According to r2SCAN + T-matrix and Boltzmann transport, Ta on Ga's site in beta-Ga2O3 [C2/m] (octahedral Ga site, charge +2, no free-carrier scattering, 1e20 defects/cm³, averaged over directions) (remark: this method missed its lab check on dopants that give free carriers; the defect's scattering is probably a little low) has a lattice thermal conductivity at 300 K (with only the defect's force-constant change) of 15.7 W/(m K).